harmonic transition-state theory on optB88-vdW//rev-vdW-DF2 gives the reaction BH2OC(CF3)(CHC(CF3)(O))* → BHOC(CF3)(CHC(CF3)(O))* + H* on Rh(211) (remark: the same calculation in rev-vdW-DF2 missed its lab check on barriers) a base-10 logarithm of the forward reaction rate constant in s⁻¹ at 200 °C of 11.0, a base-10 logarithm of the forward reaction rate constant in s⁻¹ at 300 °C of 11.5, a base-10 logarithm of the forward reaction rate constant in s⁻¹ at 400 °C of 11.8, a log10(k_rev/s⁻¹) at 300 °C, per site at unit coverages of 8.0 and a log10 of the reactive sticking coefficient at 300 °C of 0.0. r2SCAN predicts that a V_O+2H complex in a-Ga2O3 (mean over sites) (remark: a learned potential made the glass; not checked against measurements) has a reaction energy of H2 gas with the vacancy to fill it, per H atom, charge 0 empty and 0 filled, Fermi level at the conduction band edge (CBM), negative if favorable of 0.22 eV and a reaction energy of H2 gas with the vacancy to fill it, per H atom, charge +2 empty and 0 filled, Fermi level at the conduction band edge (CBM), negative if favorable of -0.50 eV. transition-state theory on optB88-vdW//r2SCAN+rVV10 predicts that the reaction Mo(MeCp)(CO)2(NO) → O* + C8H7MoNO2* (Mo(MeCp)(CO)2(NO) = dicarbonyl(methylcyclopentadienyl)(nitrosyl)molybdenum) at a full inhibitor layer of acetic acid (bound by AcOH → C2H3O2* + ½ H2; 7.4 per nm²), less one molecule per cell, on pristine W(110) (1.48 nm² cell, gas at 10 Pa) (remark: not checked against measurements; with estimated vibrations) has a kB T² d ln k/dT for the reaction from the adsorbed state at 250 °C of 1.58 eV, a log10 of the rate constant from the adsorbed state in s⁻¹ at 250 °C of -6.4 and a log10 γ (γ = reaction probability per collision) at 250 °C of -19.4. scalar-relativistic r2SCAN predicts that a two-atom system of uncharged O and Tc in free space (lowest electronic state found, relative to the separate atoms) (remark: not checked against measurements; r2SCAN's free Tc atom has a configuration that isn't the lowest in CCSD(T)) has a pair potential V(r) at r = 0.8 Å of 113.1 eV, a pair potential V(r) at r = 0.9 Å of 61.26 eV, a pair potential V(r) at r = 1 Å of 32.48 eV, a pair potential V(r) at r = 1.1 Å of 15.94 eV, a pair potential V(r) at r = 1.2 Å of 6.223 eV and a pair potential V(r) at r = 1.3 Å of 0.595 eV. HSE06 on r2SCAN geometries gives an O atom (bonded to 1 In, 1 Ga and 1 Zn; 3.86 Å from the defect) at interstitial H (charge -1; as H on metal; nearest metals Ga at 1.6 Å, Zn at 2.4 Å, Ga at 3.3 Å, Zn at 3.4 Å and Zn at 3.5 Å) in InGaZnO4 (amorphous, low density, 4.75 g/cm³) (remark: such values missed their lab check; a learned potential made the glass; usually not the lowest form at this charge) an oxygen-17 quadrupolar coupling C_Q of -4.40 MHz. PBEsol at r2SCAN's lattice predicts that Bi on Si's site next to interstitial Cl in diamond cubic Si in Fd-3m (charge 0, C1 but nearly Cs symmetry) (remark: may depend on the cell's size and k-points) has a Cl–Si bond length at the defect of 2.128 Å. RPBE//rev-vdW-DF2 gives the step in which adsorbed CH3NC(CH3)NCH and adsorbed O react to give adsorbed CH3NC(CH3)NC and adsorbed OH on Ru(0001) (remark: not checked against measurements) a reaction energy at infinite separation of the adsorbed species of 0.43 eV. harmonic transition-state theory on r2SCAN+rVV10//rev-vdW-DF2 gives decomposition of surface-bound Co(PF3) to Co* and PF3* on Al/Co-terminated CoAl (110) (remark: the same calculation in rev-vdW-DF2 missed its lab check on barriers; the energy of spin polarization is rev-vdW-DF2's; the program warned about an electronic state; the saddle has no imaginary mode on a rigid slab; may be too high, as its change with spin is borrowed; an earlier saddle may be higher; the saddle is mainly another motion than the bond's breaking; the slab's lower magnetic state isn't used) a log10(k_rev/s⁻¹) at 300 °C, per site at unit coverages of 6.7. scalar-relativistic r2SCAN gives a two-atom system of uncharged Cl and Tc in free space (lowest electronic state found, classical scattering by the repulsive part of the potential, by centre-of-mass energy) (remark: not checked against measurements) a momentum-transport cross section for collisions at 100 eV of 3.82 Å², a momentum-transport cross section for collisions at 300 eV of 2.37 Å², a momentum-transport cross section for collisions at 1000 eV of 1.23 Å² and a momentum-transport cross section for collisions at 3000 eV of 0.594 Å². r2SCAN-D4/SMD//B3LYP-D4 gives the aqueous cleavage of the Si-N bond of Si(NH2)3-NHSiH3 (a cluster model of silicon nitride) by HO2⁻ (keeping its O-O bond) (3 further explicit waters, etchant at 1 mol/L, associative path) (remark: this method missed its lab check) a ΔGRC relative to isolated reactants (T = 25 °C) of 4.6 kJ/mol, a free energy of the Si–O bond-forming transition state TS1 relative to the isolated reactants at 25 °C of 36.9 kJ/mol, a Gibbs free energy at 25 °C of adduct intermediate Int1 referenced to the infinitely separated reactants of 21.5 kJ/mol, a Gibbs free energy of the second transition state (H transfer) relative to the separated reactants at 25 °C of 43.1 kJ/mol, a Gibbs free energy of the second intermediate (adduct) relative to the separated reactants at 25 °C of 47.8 kJ/mol and a relative free energy of the product complex (PC) at 25 °C, with the sum of the isolated reactants set to zero of -13.7 kJ/mol. PBEsol gives Al0.67Sc0.33N in the NaCl (B1) structure with 12.5% germanium on the metal sites and compensating metal vacancies on 4.17% of them (stress-free, one quasi-random Al24Sc16Ge6N48 cell) (remark: not checked against measurements) a unit-cell edge length a of 4.229 Å. PBEsol (partly with r2SCAN force constants) + T-matrix and Boltzmann transport predicts that aluminum-site phosphorus (PAl) in corundum (aluminium oxide) (charge +2, no free-carrier scattering, averaged over directions) (remark: the same calculation in r2SCAN missed its lab check on dopants that give free carriers; the defect's scattering is probably a little low) has a lattice contribution to the thermal conductivity at 300 K with 1 × 10¹⁷ defects per cm³ of 36.5 W m⁻¹ K⁻¹, a κph (T = 300 K, n_def = 1 × 10¹⁸ cm⁻³) of 36.4 W m⁻¹ K⁻¹, a lattice thermal conductivity at 300 K for a defect concentration of 1 × 10¹⁹ cm⁻³ of 36.0 W m⁻¹ K⁻¹, a κL at 300 K with 1 × 10²⁰ defects/cm³ of 32.7 W m⁻¹ K⁻¹ and a lattice thermal conductivity κL (300 K, 1e21 defects/cm³) of 22.7 W m⁻¹ K⁻¹. rev-vdW-DF2 gives interstitial B at the coincidence interface of C54 TiSi2(001) with two sheets of graphene (one solute atom per 0.59 nm², matched at 1:4 surface cells, rotated by 0.1°, graphene strained by -2.8% and -3.4%, with a the shortest axis and c the longest) (remark: not checked against measurements; an idealized interface, with no sites tried inside the graphene) a minimum segregation energy over all sites, referenced to an interstitial site in bulk TiSi2 (negative = attractive) of -0.06 eV. RPBE//r2SCAN+rVV10 gives the etch step (*O)3Si(OH) + H2O(g) + H2O(g) → (*O)2Si(OH)2 + *OH + H2O(g) (H2O breaking the Si-O back bond, with a second H2O as the proton's relay) on OH-covered SiO2 (101) surface (α-cristobalite model) with 4.9 (Si-O)3Si-OH groups per nm² (1.63 nm² cell) (remark: r2SCAN+rVV10 missed its lab check on barriers; a higher saddle may lie on the way) an activation energy from the adsorbed state of 1.89 eV, an apparent activation barrier relative to the separated reactants of 1.16 eV and an activation energy of the reverse reaction, measured from the adsorbed products of 0.24 eV. r2SCAN+rVV10 gives one Co atom on free-standing pristine monolayer 1T-PtSe2 (remark: not checked against measurements) an Eb for penetration through the sheet, from the landing site of 0.80 eV and an out-of-plane migration barrier through the layer, starting at the deepest site of 1.02 eV. r2SCAN gives an indium antisite on the arsenic site (InAs) in CuAu-type In0.5Ga0.5As (net spin 1 μB at charge +1 and 0 μB at charge 0) (remark: such values missed their lab check) an effective phonon energy ħΩ in charge state +1, along the +1/0 configuration coordinate of 8 meV, an E(q = 0, Req of q = +1) − E(q = 0, Req of q = 0) of 0.18 eV, a S (q = 0, from the q = +1 geometry) of 18 and an effective phonon energy ħΩ in charge state 0, along the +1/0 configuration coordinate of 9 meV. rev-vdW-DF2 predicts that surface-bound TaH on silicon-terminated TaSi2(10-12) (remark: the surface itself rearranges) has a shortest Ta-Si distance (adsorbate Ta, surface Si) of 2.50 Å, a shortest tantalum-tantalum bond from adsorbate to surface of 2.71 Å, a shortest H-Ta distance (adsorbate H, surface Ta) of 1.91 Å and a Ta–H bond length in the adsorbate of 1.94 Å. optB88-vdW//rev-vdW-DF2 predicts that the elementary step CH3CCH2* → CH3CCH* + H* over the silicon-terminated (021) facet of C49-phase TiSi2 (axis convention a < c < b) (remark: the same calculation in rev-vdW-DF2 missed its lab check) has an activation energy from the adsorbed reactant of 0.62 eV. PBEsol predicts that Y-substituted polar orthorhombic HfO2 with Y on 6.25% of cation sites and 1.56% of the O sites vacant to compensate it ((111) film at -2% biaxial strain, one quasi-random Hf30Y2O63 cell, single domain, axis 1 the long one and 3 along the polarization as counted from fluorite) (remark: not checked against measurements) has an elastic stiffness C44 of 87 GPa, an elastic stiffness C55 of 87 GPa and an elastic stiffness C66 of 125 GPa. LAK on r2SCAN geometries predicts that InAs (F-43m) with Bi on 3.12% of the As sites (5.6×10²⁰ cm⁻³) (periodic array of neutral dopants, at the undoped r2SCAN+rVV10 lattice, no spin-orbit coupling) (remark: not checked against measurements) has a M_rms·V_cell for dopant scattering of electrons (q = 0.90 Å⁻¹, states 1.27 eV from Ec) of 57 eV Å³. RPBE//rev-vdW-DF2 predicts that the elementary step *RuF5 + *SiCl3 → *RuF4 + *SiCl3F on the Ru–Si-terminated RuSi(110) surface (CsCl structure) (remark: this method puts whole depositions too far uphill) has a reaction energy at infinite separation of the adsorbed species of 0.01 eV. harmonic transition-state theory on RPBE//rev-vdW-DF2 predicts that the reaction CH3NH* → CH2NH* + H* on N-terminated ε-TaN(10-11) has a base-10 logarithm of the forward reaction rate constant in s⁻¹ at 200 °C of 1.8, a base-10 logarithm of the forward reaction rate constant in s⁻¹ at 300 °C of 3.6, a base-10 logarithm of the forward reaction rate constant in s⁻¹ at 400 °C of 4.9 and a log10(k_rev/s⁻¹) at 300 °C, per site at unit coverages of -1.7. ωB97X-D3(BJ) predicts that gaseous SnEtCl2⁺ (singlet, cation of: dichloro(ethyl)tin) has a Hirshfeld atomic charge of Sn of 0.83 e, a Hirshfeld charge on the ethyl group of 0.22 e and a partial charge per Cl atom (Hirshfeld) of -0.03 e. r2SCAN gives an extra Zn atom in amorphous SiO2 of low density (charge 0, mean over cells' lowest sites) (remark: not checked against measurements; the glass is a bond-switching model) an insertion energy relative to bulk Zn of 1.36 eV and a solution energy referenced to the isolated Zn atom of -0.12 eV.